First-principles data

dimanganese boride [I4/mcm, no. 140], constrained to the Co2B lattice
functional: WC
electronic density of states near the Fermi level (within about 0.2 eV): 1.002 states/eV per atom

Ag5Sn [R32, no. 155], (10-10)-plane biaxial strain: +2.4%
functional: rVV10
calculated band-gap energy: 0.0 eV

Ga2B4As3Bi3 [P3m1, no. 156]
functional: PBEsol
G_Hill: 56.38 GPa
Young's modulus (Voigt–Reuss–Hill average): 137.3 GPa
c11: 161.0 GPa
c12: 43.78 GPa
c13: 33.07 GPa
c33: 187.6 GPa

ZrMn2O6 [P-31m, no. 162], 5 GPa
functional: r2SCAN
remark: not the ground state
volume per atom: 10 Å³ per atom